DFT results

Within DFT-PBEsol, the band of the bend of OH bonded to Si (one mode per cell) at the reacting site after the step O-HfCl3* + MeOH → O-HfCl2(OMe)* + HCl (earlier: HfCl4 binds at O-H and loses Cl as HCl) on α-cristobalite SiO2(101) with 4.9 single silanols per nm² (1.6 nm² cell) (remark: not checked against measurements; the product may have lower forms; rough, from few k-points) is found to have an IIR per cell (in-plane, x + y) of 40 km/mol.
Within DFT-PBEsol, the band of the symmetric Ge-H stretch of GeH2 bonded to two Ge (one mode per cell) at the reacting site after the step Ge2H6(g) → Ge2H5* + H* (at neighbouring atoms of two dimers in one row (bare Si and bare Ge)) on clean Si(001)-(2×1) surface (computational cell 2.4 nm² in area) (remark: not checked against measurements; the product may have lower forms) is found to have an out-of-plane IR intensity per cell of 25 km/mol.
The band of the C-H stretch of CH3 bonded to N (the 3rd highest in wavenumber of 3 such; one mode per cell) at the reacting site after the step N-H* + Hf(NMe2)4 → N-Hf(NMe2)3* + HNMe2 on amorphous Si₃N₄ at surface coverages of 4.3 nm⁻² for NH₂ and 4.3 nm⁻² for NH (computational cell 1.2 nm² in area) was studied in DFT-PBEsol (remark: not checked against measurements; one small patch, and a learned potential made the glass; the product may have lower forms; rough, from few k-points), where its IIR per cell (in-plane, x + y) equals 47 km/mol.
The band of the Ga-O stretch of O bonded to Ga and Si (one mode per cell) at the reacting site before the step O-H* + O-SiH2(NHtBu)* → (O)2SiH2* + tBuNH2 (earlier: SiH2(NHtBu)2 binds at O-H and loses NHtBu as tBuNH2) on amorphous InGaZnO₄ with 6.9 OH/nm² (computational cell 1.2 nm² in area) was studied in rev-vdW-DF2 (remark: not checked against measurements; one small patch, and a learned potential made the glass), where its out-of-plane IR intensity per cell equals 1.5 km/mol.
Within r²SCAN+rVV10, the band of the symmetric N-C stretch of CH3 bonded to N (one mode per cell) at the reacting site before the step SiMe3* → SiMe2* + Me* (earlier: SiMe3(NMe2) dissociates at its bond to NMe2) on clean (111) surface of iridium (computational cell 1.0 nm² in area) (remark: not checked against measurements) is found to have an out-of-plane IR intensity per cell of 3.9 km/mol.